Computed values

formula & symmetry & system & method & result \\
\hline
Ge3Si & P3m1 & -0.75% biaxial strain in the (0001) plane & GFN1-xTB (tight binding) & energy relative to the unstrained structure 1.375 meV atom⁻¹; avg. in-plane stress (+ = tension) -1.226 GPa \\
ZrSi3O8 & C2 & - & DFT (PBEsol) & effective mass of electrons 0.66 m₀ \\
silver chloride (Ag2Cl3) & #167 & - & DFT-LDA & mean density of states in a window of roughly ±0.2 eV centred on E_F 0.972 states/eV per atom \\
Sc4IrPtGa2 intermetallic & #166 & (0001) in-plane biaxial strain of -0.8% & PET-OMat-S (machine-learned potential) & energy relative to the unstrained structure 1.413 meV atom⁻¹; avg. in-plane stress (+ = tension) -1.574 GPa \\
Na2Zn2CS & P4mm & - & DFT (PBEsol) & atomic volume 16.4 A^3/atom \\
titania & #62 & - & MACE-MPA-0+D3(BJ) (machine-learned potential) & E − E_rutile 67.50 meV atom⁻¹ \\
ordered Hf0.5Zr0.5NbO4 & #10 & - & DFT (PBE) & a 6.179 Å; unit cell dimension b 3.568 Å; lattice parameter c 6.193 Å; crystal density 7.523 g/cm³; mean nearest-neighbor separation 2.173 Å; β (conventional cell) 109.4 ° \\
potassium bismuth zirconium oxide (KBiZr2O6) & #38 & - & DFT (PBEsol) & theoretical E_g^dir 3.908 eV \\